With PET-OMat-S (machine-learned potential), we obtain for the (010) surface of orthorhombic NiAuSn8 in C222, orthorhombic (11.4 Å slab) a surface energy per unit area of 0.29 J/m².
Calculations on the (100) surface of nadorite (PbSbO2Cl) (8.5 Å slab) with r²SCAN+rVV10 (remark: doubtful: it includes the strain energy of another functional's geometry) yield a surface energy per unit area of 0.76 J/m².
With PBE, we obtain for the (110) surface of face-centered cubic palladium (7.0 Å slab) a surface energy per unit area of 1.57 J/m². In the lab, Pd (fcc, Fm-3m) shows a mean surface energy of 2.1 J/m².
Calculations on the (10-10) surface of rhombohedral HfZrC2 in R-3m, rhombohedral (5.7 Å slab) with SevenNet-l3i5 (machine-learned potential) yield a surface energy per unit area of 3.51 J/m².
Calculations on the (001) surface of C49 titanium disilicide in Cmcm, orthorhombic (3.5 Å slab) with PET-MAD-S 1.6 (machine-learned potential) yield a surface energy per unit area of 1.76 J/m².
Calculations on the (100) surface of monoclinic LiAg3Cl4 in C2/m, monoclinic (6.4 Å slab) with PET-OMat-S+D3(BJ) (machine-learned potential) yield a surface energy per unit area of 0.49 J/m².
Calculations on the (010) surface of InAlGa2S6 in Cm (5.5 Å film) with PET-OMAD-S (machine-learned potential) yield a surface energy per unit area of 0.35 J/m².
With MACE-MPA-0 (machine-learned potential), we obtain for the (001) surface of fcc cobalt (6.9 Å slab) a surface energy per unit area of 2.61 J/m². As measured, Co (Fm-3m) has a mean surface energy of 2.282 J/m² (high temperature, near melting point).